## rhombohedral CaAgZn2 (space group R-3m)
DFT (r2SCAN) results
volume: 21.3 Å3/atom

## Fe2P-type Pd2Ge
SevenNet-l3i5 (machine-learned potential) results
remark: without LO-TO splitting
highest Γ-point phonon frequency: 212 cm-1

## monoclinic Li2Ba2ZrS5 (space group C2/m)
DFT (LDA) results
calculated minimum direct band gap: 1.192 eV

## orthorhombic Hf6Nb2MoIn3 (space group Cmmm)
optPBE-vdW results
volume: 20.9 Å3/atom